{"formula": "Mg2CdZn3Te6", "sg": "P3m1, no. 156", "xc": "r²SCAN", "directionally averaged hole effective mass (harmonic mean) [m₀]": 0.362}
{"formula": "TaV2C3", "sg": "P-6m2, no. 187", "xc": "SevenNet-l3i5 (machine-learned potential)", "B_0 [GPa]": 296}
{"formula": "CuGaSe2", "sg": "P3m1", "case": "on the lattice of CuInSe2", "xc": "HLE17", "remark": "doubtful", "average Fermi velocity [10⁵ m/s]": 2.330}
{"formula": "ZnSiN2", "sg": "R3m, no. 160", "xc": "r²SCAN", "cell length a [angstrom]": 3.055, "lattice parameter c [angstrom]": 15.56, "ρ_calc [g cm⁻³]": 4.811, "mean nearest-neighbour distance [angstrom]": 1.775, "shortest Zn–X distance (X in the first shell) [angstrom]": 1.936, "maximum first-shell Zn–neighbour separation r_max [angstrom]": 2.109}
{"formula": "RbGe", "sg": "P-62m, no. 189", "xc": "PBEsol", "remark": "doubtful", "ε_s": 9.3}
{"formula": "Rh2CuPb", "sg": "Fm-3m, no. 225", "xc": "r²SCAN", "ρ_calc [g cm⁻³]": 12.90, "mean nearest-neighbour distance [angstrom]": 2.711, "cell length a [angstrom]": 6.260, "average distance from the Pb site to its 8 nearest neighbors [angstrom]": 2.711}
{"formula": "InGa2N2As", "sg": "Imm2, no. 44", "case": "(001)-plane biaxial strain: -1.5%", "xc": "LDA", "N(E) within ~0.2 eV of E_F [states/eV per atom]": 0.187, "E_strained − E_unstrained [meV/atom]": 3.374, "mean in-plane stress σ_∥ (positive = tensile) [GPa]": -2.223}
{"formula": "tiemannite (HgSe)", "case": "(110)-plane biaxial strain: +1%", "xc": "TPSSh", "mean in-plane stress σ_∥ (positive = tensile) [GPa]": 0.705}
{"formula": "ZnIn2O2Se2", "sg": "C2, no. 5", "xc": "r²SCAN", "volume [Å3/atom]": 21.5}
{"formula": "NaMgBi", "sg": "F-43m", "xc": "PET-OMAD-S+D3(BJ) (machine-learned potential)", "lowest optical phonon frequency at Γ (imaginary shown as negative) [1/cm]": 174.3}
{"formula": "CuZrP2", "sg": "P4/nmm", "xc": "r²SCAN", "e-ph resistivity at room temperature (I ∥ ab) [μΩ cm]": 21.87, "phonon contribution to the c-axis resistivity at room temperature [μΩ cm]": 74.59, "electron-phonon coupling strength λ": 0.562, "electronic mean free path at room temperature [nm]": 5.281}
{"formula": "NaNSe3", "sg": "R-3c, no. 167", "xc": "PBEsol", "volume [Å3/atom]": 25.8}